DFT results

Calculations on La$_{2}$HfO$_{5}$ (space group Pnma) with r²SCAN yield a formation energy of -3.79 eV/atom. With r²SCAN, we obtain for Tb$_{5}$NiBi$_{2}$ (space group Pnma) a formation energy of -0.71 eV/atom.